With r2SCAN, we obtain for the HfTiN(001) surface [C2/m] (4.8 Å film) a nearest-neighbor distance averaged over all atoms of 2.134 Å, a film thickness (nucleus to nucleus) of 2.634 Å and a minimum atomic pair distance r_min of 2.125 Å.